Relaxed structures from a DFT study of the C vacancy at the Lomer edge dislocation in C (Fd-3m)

They can include metastable forms and reference structures, such as a clean host or a free molecule. Learned potentials proposed many of the starting structures, and made any amorphous part.

The defect in the dipole's cell (C559, net moment 2 μB), relaxed in r2SCAN:
559
Lattice="12.608 -12.6352 -1.2587 12.6073 12.6352 1.2585 0 0 10.0687" pbc="T T T"
C 12.614 -11.269 0.001
C 13.984 -10.378 0
C 11.478 -10.328 0.004
C 12.91 -7.664 0
C 15.446 -7.689 -0.001
C 7.975 -7.569 0
C 10.436 -7.631 0
C 11.686 -6.757 0
C 14.19 -6.769 -0.001
C 16.751 -6.785 -0.001
C 6.722 -6.736 0
C 9.223 -6.741 0
C 5.481 -4.232 0
C 7.962 -4.232 0
C 10.396 -4.133 0
C 12.862 -4.07 0
C 15.409 -4.031 -0.002
C 18.024 -3.977 -0.013
C 20.635 -3.978 -0.013
C 6.722 -3.434 0
C 4.311 -3.305 0
C 9.132 -3.305 0
C 11.553 -3.19 0
C 14.055 -3.146 -0.001
C 16.639 -3.08 -0.004
C 19.33 -3.118 0.042
C 22.02 -3.08 -0.004
C 5.923 -0.849 -0.001
C 7.521 -0.849 -0.001
C 0.991 -0.47 0
C 3.499 -0.545 0
C 9.944 -0.545 -0.001
C 12.453 -0.47 0
C 14.977 -0.414 0.002
C 23.682 -0.414 0.002
C 17.553 -0.287 -0.002
C 21.106 -0.287 -0.003
C 19.33 -2.075 1.19
C 17.754 -1.185 1.24
C 20.904 -1.185 1.24
C 12.471 -12.158 1.259
C 14.067 -9.483 1.258
C 11.564 -9.439 1.26
C 12.869 -8.56 1.259
C 15.413 -8.601 1.258
C 10.4 -8.501 1.259
C 6.722 -5.901 1.258
C 9.222 -5.894 1.258
C 11.685 -5.875 1.258
C 14.189 -5.861 1.258
C 16.75 -5.856 1.257
C 19.33 -5.853 1.257
C 5.469 -5.067 1.258
C 7.975 -5.067 1.258
C 10.434 -5.003 1.258
C 12.906 -4.966 1.258
C 15.444 -4.945 1.257
C 18.029 -4.917 1.26
C 6.722 -2.625 1.258
C 4.377 -2.439 1.258
C 9.066 -2.439 1.258
C 11.463 -2.297 1.258
C 13.971 -2.251 1.258
C 16.575 -2.183 1.254
C 22.084 -2.183 1.254
C 5.636 -1.676 1.258
C 7.807 -1.676 1.258
C 3.317 -1.433 1.258
C 10.127 -1.433 1.258
C 12.598 -1.358 1.259
C 15.128 -1.304 1.258
C 23.531 -1.304 1.258
C 5.169 1.188 1.258
C 8.275 1.188 1.258
C 2.537 1.312 1.258
C 10.907 1.311 1.258
C 13.438 1.367 1.26
C 15.904 1.448 1.263
C 22.754 1.448 1.263
C 18.241 1.673 1.255
C 20.417 1.673 1.255
C 6.721 2.073 1.258
C 3.976 2.184 1.258
C 9.467 2.184 1.258
C 12.067 2.257 1.259
C 14.574 2.308 1.262
C 16.98 2.44 1.258
C 21.679 2.44 1.258
C 19.329 2.622 1.256
C 5.426 4.902 1.258
C 8.017 4.901 1.258
C 10.605 4.946 1.258
C 13.141 4.971 1.258
C 15.615 5.005 1.259
C 18.076 5.066 1.258
C 6.722 5.84 1.257
C 9.3 5.85 1.258
C 11.861 5.866 1.258
C 14.365 5.878 1.258
C 16.828 5.894 1.258
C 15.655 8.503 1.258
C 10.642 8.604 1.257
C 13.189 8.565 1.258
C 14.498 9.445 1.258
C 11.996 9.49 1.258
C 12.61 -11.271 2.517
C 13.982 -10.379 2.516
C 11.473 -10.333 2.517
C 12.91 -7.664 2.517
C 15.446 -7.688 2.516
C 7.975 -7.57 2.517
C 10.436 -7.631 2.517
C 11.686 -6.758 2.517
C 14.19 -6.769 2.516
C 16.751 -6.784 2.516
C 6.722 -6.736 2.517
C 9.222 -6.741 2.517
C 5.481 -4.232 2.517
C 7.962 -4.231 2.517
C 10.397 -4.132 2.517
C 12.864 -4.069 2.517
C 15.411 -4.032 2.516
C 18.016 -3.972 2.511
C 20.643 -3.972 2.511
C 6.722 -3.434 2.517
C 4.31 -3.305 2.517
C 9.133 -3.305 2.517
C 11.556 -3.19 2.517
C 14.061 -3.147 2.516
C 16.646 -3.087 2.514
C 22.013 -3.087 2.514
C 19.329 -3.005 2.505
C 5.922 -0.848 2.517
C 7.521 -0.849 2.517
C 0.985 -0.471 2.517
C 3.497 -0.546 2.517
C 9.947 -0.546 2.517
C 12.459 -0.471 2.517
C 14.993 -0.422 2.517
C 23.666 -0.422 2.517
C 17.606 -0.314 2.512
C 21.053 -0.314 2.512
C 5 0.311 2.517
C 8.443 0.311 2.517
C 2.395 0.426 2.517
C 11.049 0.427 2.517
C 13.581 0.477 2.517
C 16.093 0.552 2.517
C 22.566 0.552 2.517
C 18.528 0.845 2.514
C 20.13 0.845 2.514
C 6.722 2.997 2.517
C 4.042 3.089 2.517
C 9.401 3.089 2.517
C 11.984 3.152 2.517
C 14.487 3.197 2.518
C 16.916 3.305 2.517
C 21.743 3.305 2.517
C 19.329 3.43 2.516
C 5.409 3.969 2.516
C 8.034 3.969 2.516
C 10.638 4.034 2.517
C 13.182 4.075 2.518
C 15.651 4.134 2.517
C 18.088 4.23 2.517
C 20.57 4.23 2.517
C 16.829 6.741 2.517
C 9.301 6.779 2.516
C 11.862 6.774 2.516
C 14.366 6.76 2.517
C 15.617 7.633 2.517
C 8.022 7.718 2.519
C 10.607 7.69 2.516
C 13.145 7.669 2.517
C 14.587 10.338 2.517
C 12.079 10.384 2.517
C 13.453 11.277 2.517
C 12.47 -12.158 3.775
C 14.067 -9.484 3.774
C 11.564 -9.439 3.774
C 12.869 -8.56 3.774
C 15.413 -8.601 3.774
C 10.4 -8.501 3.775
C 6.722 -5.901 3.775
C 9.222 -5.894 3.775
C 11.686 -5.875 3.775
C 14.19 -5.861 3.775
C 16.751 -5.853 3.774
C 19.329 -5.849 3.774
C 5.469 -5.067 3.775
C 7.975 -5.067 3.775
C 10.434 -5.002 3.775
C 12.907 -4.966 3.775
C 15.444 -4.945 3.775
C 18.034 -4.906 3.774
C 6.722 -2.625 3.775
C 4.377 -2.439 3.775
C 9.067 -2.438 3.775
C 11.466 -2.297 3.775
C 13.976 -2.252 3.775
C 16.582 -2.184 3.775
C 22.077 -2.185 3.775
C 19.33 -2.07 3.775
C 5.636 -1.675 3.775
C 7.807 -1.676 3.775
C 3.315 -1.434 3.775
C 10.128 -1.433 3.775
C 12.601 -1.359 3.775
C 15.136 -1.307 3.775
C 23.523 -1.307 3.775
C 17.774 -1.19 3.776
C 20.885 -1.19 3.776
C 5.168 1.188 3.775
C 8.275 1.188 3.775
C 2.535 1.311 3.775
C 10.908 1.311 3.775
C 13.441 1.364 3.775
C 15.917 1.436 3.776
C 22.742 1.436 3.776
C 18.242 1.671 3.776
C 20.416 1.671 3.776
C 6.721 2.073 3.775
C 3.976 2.184 3.775
C 9.467 2.184 3.775
C 12.069 2.256 3.775
C 14.578 2.302 3.775
C 16.982 2.438 3.776
C 21.676 2.438 3.775
C 19.329 2.621 3.776
C 5.426 4.903 3.775
C 8.017 4.903 3.775
C 10.605 4.947 3.775
C 13.141 4.971 3.775
C 15.615 5.004 3.775
C 18.076 5.066 3.775
C 6.721 5.844 3.775
C 9.3 5.851 3.775
C 11.861 5.866 3.775
C 14.365 5.878 3.775
C 16.829 5.894 3.775
C 15.653 8.503 3.775
C 10.64 8.603 3.774
C 13.187 8.566 3.775
C 14.495 9.445 3.775
C 11.99 9.488 3.775
C 12.613 -11.269 5.032
C 13.984 -10.378 5.033
C 11.477 -10.328 5.03
C 12.91 -7.664 5.033
C 15.445 -7.689 5.032
C 7.975 -7.569 5.034
C 10.436 -7.631 5.033
C 11.686 -6.758 5.033
C 14.19 -6.77 5.033
C 16.75 -6.785 5.031
C 6.722 -6.736 5.034
C 9.223 -6.741 5.034
C 5.481 -4.232 5.034
C 7.962 -4.232 5.034
C 10.397 -4.132 5.034
C 12.864 -4.07 5.034
C 15.411 -4.032 5.034
C 18.016 -3.974 5.037
C 20.643 -3.974 5.037
C 6.722 -3.434 5.034
C 4.31 -3.305 5.034
C 9.133 -3.305 5.034
C 11.556 -3.19 5.034
C 14.061 -3.147 5.034
C 16.647 -3.087 5.035
C 22.012 -3.088 5.035
C 19.329 -3.006 5.044
C 5.922 -0.849 5.034
C 7.521 -0.849 5.034
C 0.984 -0.471 5.033
C 3.497 -0.546 5.034
C 9.947 -0.546 5.033
C 12.459 -0.471 5.033
C 14.993 -0.422 5.034
C 23.666 -0.422 5.034
C 17.607 -0.315 5.041
C 21.052 -0.315 5.041
C 5 0.311 5.033
C 8.443 0.311 5.033
C 2.395 0.426 5.033
C 11.049 0.427 5.033
C 13.581 0.477 5.033
C 16.093 0.551 5.035
C 22.565 0.551 5.035
C 18.528 0.845 5.038
C 20.13 0.845 5.038
C 6.721 2.997 5.033
C 4.042 3.089 5.033
C 9.401 3.089 5.033
C 11.984 3.151 5.033
C 14.487 3.197 5.032
C 16.916 3.305 5.034
C 21.743 3.305 5.034
C 19.329 3.43 5.035
C 5.409 3.969 5.033
C 8.034 3.969 5.033
C 10.638 4.034 5.033
C 13.182 4.075 5.033
C 15.651 4.134 5.033
C 18.088 4.23 5.034
C 20.57 4.23 5.034
C 16.829 6.741 5.034
C 9.3 6.782 5.033
C 11.861 6.774 5.033
C 14.365 6.761 5.034
C 15.617 7.633 5.034
C 8.017 7.729 5.033
C 10.606 7.691 5.033
C 13.144 7.669 5.034
C 14.585 10.338 5.034
C 12.075 10.383 5.034
C 13.449 11.277 5.034
C 12.478 -12.155 6.291
C 14.068 -9.483 6.292
C 11.565 -9.438 6.291
C 12.87 -8.56 6.292
C 15.413 -8.601 6.291
C 10.401 -8.5 6.292
C 6.722 -5.901 6.292
C 9.222 -5.894 6.292
C 11.685 -5.875 6.292
C 14.189 -5.862 6.292
C 16.749 -5.859 6.289
C 19.329 -5.857 6.29
C 5.469 -5.067 6.292
C 7.975 -5.067 6.292
C 10.434 -5.003 6.292
C 12.906 -4.966 6.292
C 15.443 -4.945 6.292
C 18.026 -4.922 6.286
C 6.722 -2.626 6.292
C 4.377 -2.439 6.292
C 9.066 -2.439 6.292
C 11.464 -2.297 6.292
C 13.972 -2.252 6.292
C 16.576 -2.184 6.296
C 22.083 -2.184 6.296
C 5.636 -1.676 6.292
C 7.807 -1.676 6.292
C 3.317 -1.434 6.292
C 10.127 -1.433 6.292
C 12.598 -1.358 6.292
C 15.129 -1.304 6.293
C 23.53 -1.305 6.293
C 17.757 -1.188 6.313
C 20.901 -1.188 6.313
C 5.169 1.188 6.292
C 8.275 1.188 6.292
C 2.537 1.311 6.292
C 10.907 1.311 6.292
C 13.438 1.366 6.291
C 15.905 1.448 6.288
C 22.754 1.447 6.288
C 18.241 1.672 6.297
C 20.417 1.672 6.297
C 6.721 2.073 6.292
C 3.976 2.184 6.292
C 9.467 2.184 6.292
C 12.068 2.257 6.291
C 14.574 2.307 6.289
C 16.98 2.44 6.293
C 21.679 2.44 6.293
C 19.329 2.622 6.295
C 5.426 4.902 6.291
C 8.017 4.902 6.291
C 10.606 4.946 6.291
C 13.141 4.971 6.292
C 15.615 5.004 6.292
C 18.076 5.066 6.292
C 6.721 5.843 6.29
C 9.301 5.85 6.29
C 11.861 5.866 6.292
C 14.365 5.878 6.292
C 16.828 5.894 6.292
C 15.653 8.503 6.292
C 10.64 8.603 6.293
C 13.187 8.566 6.292
C 14.495 9.445 6.292
C 11.99 9.488 6.292
C 19.33 -2.081 6.36
C 16.75 -6.786 7.549
C 19.33 -3.14 7.498
C 14.977 -0.414 7.548
C 23.682 -0.414 7.548
C 13.574 0.48 7.549
C 16.067 0.574 7.54
C 22.592 0.574 7.54
C 14.487 3.198 7.55
C 5.409 3.969 7.55
C 8.034 3.969 7.55
C 9.302 6.776 7.548
C 8.025 7.713 7.545
C 12.614 -11.268 7.551
C 13.984 -10.378 7.551
C 11.478 -10.327 7.551
C 12.91 -7.664 7.551
C 15.446 -7.689 7.55
C 7.975 -7.568 7.551
C 10.436 -7.63 7.551
C 11.686 -6.757 7.551
C 14.19 -6.77 7.551
C 6.722 -6.735 7.551
C 9.223 -6.741 7.551
C 5.482 -4.232 7.551
C 7.962 -4.232 7.551
C 10.396 -4.133 7.551
C 12.862 -4.07 7.55
C 15.41 -4.032 7.551
C 18.025 -3.987 7.554
C 20.635 -3.987 7.554
C 6.722 -3.434 7.551
C 4.311 -3.305 7.551
C 9.132 -3.305 7.551
C 11.553 -3.19 7.551
C 14.055 -3.146 7.551
C 16.641 -3.081 7.553
C 22.018 -3.082 7.553
C 5.923 -0.849 7.551
C 7.521 -0.849 7.551
C 0.991 -0.47 7.55
C 3.499 -0.545 7.551
C 9.944 -0.545 7.55
C 12.453 -0.47 7.55
C 17.557 -0.289 7.556
C 21.101 -0.29 7.556
C 5.001 0.311 7.551
C 8.443 0.311 7.551
C 2.397 0.427 7.55
C 11.046 0.427 7.55
C 18.52 0.845 7.558
C 20.138 0.845 7.558
C 6.721 2.997 7.55
C 4.042 3.088 7.55
C 9.401 3.088 7.55
C 11.984 3.152 7.55
C 16.915 3.307 7.551
C 21.744 3.307 7.551
C 19.329 3.433 7.551
C 10.638 4.034 7.55
C 13.181 4.075 7.55
C 15.65 4.135 7.551
C 18.088 4.231 7.551
C 20.57 4.231 7.551
C 16.829 6.741 7.551
C 11.862 6.774 7.551
C 14.366 6.76 7.551
C 15.617 7.633 7.551
C 10.608 7.69 7.551
C 13.145 7.669 7.55
C 14.587 10.338 7.55
C 12.079 10.384 7.551
C 13.452 11.277 7.55
C 12.478 -12.155 8.811
C 14.068 -9.483 8.81
C 11.565 -9.437 8.811
C 12.87 -8.56 8.81
C 15.413 -8.601 8.809
C 10.401 -8.5 8.81
C 6.722 -5.901 8.81
C 9.222 -5.894 8.81
C 11.685 -5.875 8.81
C 14.189 -5.861 8.809
C 16.751 -5.858 8.809
C 19.33 -5.859 8.808
C 5.469 -5.067 8.81
C 7.974 -5.067 8.81
C 10.434 -5.002 8.81
C 12.906 -4.966 8.809
C 15.444 -4.945 8.809
C 18.03 -4.922 8.807
C 6.722 -2.626 8.809
C 4.379 -2.439 8.809
C 9.065 -2.439 8.809
C 11.457 -2.297 8.809
C 13.951 -2.249 8.809
C 16.53 -2.168 8.81
C 22.129 -2.168 8.81
C 5.637 -1.676 8.809
C 7.806 -1.676 8.809
C 3.319 -1.434 8.809
C 10.124 -1.433 8.809
C 12.588 -1.358 8.809
C 15.09 -1.3 8.81
C 23.568 -1.3 8.81
C 17.513 -1.067 8.813
C 21.146 -1.067 8.814
C 5.169 1.188 8.809
C 8.274 1.188 8.809
C 2.537 1.312 8.809
C 10.906 1.311 8.809
C 13.437 1.367 8.81
C 15.904 1.449 8.81
C 22.754 1.449 8.81
C 18.241 1.677 8.81
C 20.417 1.677 8.81
C 6.721 2.072 8.809
C 3.976 2.184 8.809
C 9.467 2.184 8.809
C 12.067 2.258 8.809
C 14.573 2.308 8.81
C 16.979 2.442 8.81
C 21.68 2.442 8.81
C 19.329 2.625 8.81
C 5.426 4.901 8.808
C 8.017 4.901 8.808
C 10.605 4.946 8.809
C 13.141 4.971 8.809
C 15.615 5.005 8.81
C 18.076 5.067 8.81
C 6.722 5.839 8.808
C 9.301 5.849 8.808
C 11.861 5.865 8.809
C 14.365 5.878 8.809
C 16.828 5.895 8.81
C 15.654 8.503 8.809
C 10.641 8.604 8.81
C 13.189 8.565 8.809
C 14.497 9.445 8.809
C 11.996 9.489 8.809
C 5.001 0.311 10.068
C 8.443 0.311 10.068
C 2.397 0.427 10.068
C 11.046 0.427 10.068
C 13.573 0.48 10.07
C 16.066 0.575 10.081
C 22.593 0.575 10.081
C 18.52 0.845 10.062
C 20.139 0.845 10.062
C 6.722 2.996 10.068
C 4.042 3.088 10.068
C 9.401 3.088 10.068
C 11.984 3.152 10.068
C 14.487 3.198 10.069
C 16.914 3.307 10.069
C 21.744 3.307 10.069
C 19.329 3.433 10.068
C 5.409 3.968 10.068
C 8.034 3.968 10.068
C 10.638 4.034 10.068
C 13.181 4.075 10.069
C 15.65 4.135 10.069
C 18.088 4.232 10.069
C 20.57 4.231 10.068
C 16.829 6.741 10.068
C 9.3 6.777 10.067
C 11.862 6.774 10.068
C 14.366 6.761 10.068
C 15.617 7.633 10.068
C 8.021 7.713 10.066
C 10.607 7.69 10.068
C 13.145 7.669 10.068
C 14.593 10.339 10.068
C 12.1 10.386 10.068
C 13.462 11.278 10.068
